First-principles data

## CsCl-type CsBr (space group Pm-3m, No. 221)
PBE results
density ρ: 4.167 g/cm^3
average nearest-neighbour interatomic distance: 3.805 Å
cell parameter a: 4.393 Å
⟨dNN⟩ (Cs site, 8-fold coordination): 3.805 Å
observed: density 4.44 g/cm³ (CsCl type, 293 K), a = 4.286 Å (CsCl type, 298 K)

## Na3AsS4 (space group P-421c, No. 114)
PBE results
directionally averaged hole effective mass (harmonic mean): 1.052 mₑ